Formula	System	Theory	Remark	d_avg of the bonds involved in the stretching mode [Å]
SiO₂ (amorphous, surface OH: 4.1 nm⁻²)	band of the Si-O stretch of O bonded to Hf and Si (mixed with the motion of the slab's own bonds; the lower in wavenumber of 2 such; one mode per cell) at the reacting site before the step O-H* + (O)2Hf(C5H5)(NMe2)* → (O)3Hf(C5H5)* + HNMe2 (earlier: HfCp(NMe2)3 binds at O-H and loses NMe2 as HNMe2, then the grafted group loses NMe2 as HNMe2 to another O-H), 1.5 nm² cell	DFT-PBEsol	one small patch, and a learned potential made the glass	1.623